First-principles data

Crystal & System & Theory & Remark & ¹⁷O NMR quadrupolar coupling parameter C_Q [MHz] \\
\hline
a-InGaZnO$_4$ (cooling rate 270 K/ps) & O atom (bonded to 1 In, 1 Ga and 2 Zn at 1.84 to 2.46 Å), defect-free, quenched sample 2 & HSE06 on r2SCAN geometries & such values missed their lab check; a learned potential made the glass & 3.12 \\